| Compound | Space group | Functional | Result |
|---|---|---|---|
| orthorhombic BeSiN2 | Pna21 | r2SCAN | rms displacement of N along the a axis at 298 K 0.054 Å; root mean square displacement (RMSD) of N along the crystallographic b axis at 298 K 0.053 Å; root mean square atomic displacement (N, ∥ c, 298 K) 0.053 Å |
| zircon-type neodymium vanadate | - | r2SCAN | root mean square atomic displacement (Nd, ∥ c, 298 K) 0.060 Å; rms vibrational amplitude of neodymium in a direction perpendicular to c at 298 K 0.078 Å; root mean square atomic displacement (V, ∥ c, 298 K) 0.056 Å; rms vibrational amplitude of vanadium in a direction perpendicular to c at 298 K 0.078 Å; root mean square atomic displacement (O, ∥ c, 298 K) 0.084 Å; rms vibrational amplitude of oxygen in a direction perpendicular to c at 298 K 0.108 Å |
| SrYAgSe3 | P2_1/m | r2SCAN+rVV10 | rms displacement of Y along the a axis at 298 K 0.092 Å; root mean square displacement (RMSD) of Y along the crystallographic b axis at 298 K 0.083 Å; root mean square atomic displacement (Y, ∥ c, 298 K) 0.096 Å; rms displacement of Se along the a axis at 298 K 0.102 Å; root mean square displacement (RMSD) of Se along the crystallographic b axis at 298 K 0.093 Å; root mean square atomic displacement (Se, ∥ c, 298 K) 0.096 Å |
| Ba2GeSe4 | Ama2 | r2SCAN+rVV10 | rms displacement of Se along the a axis at 298 K 0.129 Å; root mean square displacement (RMSD) of Se along the crystallographic b axis at 298 K 0.137 Å; root mean square atomic displacement (Se, ∥ c, 298 K) 0.131 Å |
| Ag2MgSnTe4 | I-42m | r2SCAN+rVV10 | root mean square atomic displacement (Ag, ∥ c, 298 K) 0.206 Å; rms vibrational amplitude of silver in a direction perpendicular to c at 298 K 0.197 Å; root mean square atomic displacement (Mg, ∥ c, 298 K) 0.167 Å; rms vibrational amplitude of magnesium in a direction perpendicular to c at 298 K 0.151 Å; root mean square atomic displacement (Sn, ∥ c, 298 K) 0.128 Å; rms vibrational amplitude of tin in a direction perpendicular to c at 298 K 0.131 Å |
| BaWTeO5F2 | P2_1/c | r2SCAN | rms displacement of F along the a axis at 298 K 0.136 Å; root mean square displacement (RMSD) of F along the crystallographic b axis at 298 K 0.131 Å; root mean square atomic displacement (F, ∥ c, 298 K) 0.136 Å |
| Hf2ZrN2 | R-3m | r2SCAN | root mean square atomic displacement (Hf, ∥ c, 298 K) 0.054 Å; rms vibrational amplitude of hafnium in a direction perpendicular to c at 298 K 0.053 Å; root mean square atomic displacement (Zr, ∥ c, 298 K) 0.054 Å; rms vibrational amplitude of zirconium in a direction perpendicular to c at 298 K 0.051 Å; root mean square atomic displacement (N, ∥ c, 298 K) 0.063 Å; rms vibrational amplitude of nitrogen in a direction perpendicular to c at 298 K 0.061 Å |
| Ba2Zr3S8 | C2/m | r2SCAN+rVV10 | rms displacement of Ba along the a axis at 298 K 0.110 Å; root mean square displacement (RMSD) of Ba along the crystallographic b axis at 298 K 0.126 Å; root mean square atomic displacement (Ba, ∥ c, 298 K) 0.123 Å; rms displacement of Zr along the a axis at 298 K 0.115 Å; root mean square displacement (RMSD) of Zr along the crystallographic b axis at 298 K 0.108 Å; root mean square atomic displacement (Zr, ∥ c, 298 K) 0.106 Å |